Calculated properties

rev-vdW-DF2//r2SCAN+rVV10 predicts that the reaction Si2H6(g) → SiH3* + SiH3* (dissociative adsorption; SiH3 goes to the Ga atom and SiH3 to the N atom) at two bonded surface atoms (bare Ga and bare N) on clean GaN (10$\bar{1}$0) facet (1.32 nm² slab cell) (remark: not checked against measurements) has a reaction energy with the separated reactants as the zero of energy, to the product of -2.62 eV.

a mean-field microkinetic model on rev-vdW-DF2 (worse than guessing on published processes) predicts that thermal ALD of Rh on Rh(100) from Rh(hfac)(CO)2, then O2, then H2 (doses: 10 Pa for 2 s then 100 Pa for 10 s then 100 Pa for 10 s, with 5 s purges, hfac: hexafluoroacetylacetonate) (remark: this model missed its lab check; the model has no sink for the precursor's carbon, so any that stays limits growth; saturation is unsure, as dense layers rebuild the surface; self-limited growth) has a net number of Rh atoms deposited per unit area per cycle at 100 °C of 0.93 atoms/nm², a net number of Rh atoms deposited per unit area per cycle at 300 °C of 2.6 atoms/nm² and a net number of Rh atoms deposited per unit area per cycle at 400 °C of 2.6 atoms/nm².